First-principles data

According to HSE06 on r2SCAN geometries, an ordered alloy with In substituting for 1 of 16 Ge atoms in germanium (space group Fd-3m) (Ge15In (F-43m), uncharged cell, pure shear stress on (111) along [11-2], other stresses zero) (remark: on a coarse k-mesh that may miss the band edges) has a bandgap between the highest occupied and lowest unoccupied states at the maximum of the r2SCAN stress–strain curve (zero if the guest species contributes free carriers) of 0.00 eV.